Task: estimate the r2SCAN+U result for Ca2ZnFeSi4O12 in C2.
Answer: mean atomic volume 11.2 Å³ per atom

Task: estimate the r2SCAN result for TaRuRhPd in Pmmm, orthorhombic.
Answer: 11 component of the elastic stiffness tensor in Voigt notation 395 GPa, 12 component of the elastic stiffness tensor in Voigt notation 228 GPa, 13 component of the elastic stiffness tensor in Voigt notation 209 GPa, 22 component of the elastic stiffness tensor in Voigt notation 413 GPa, 23 component of the elastic stiffness tensor in Voigt notation 178 GPa and 33 component of the elastic stiffness tensor in Voigt notation 424 GPa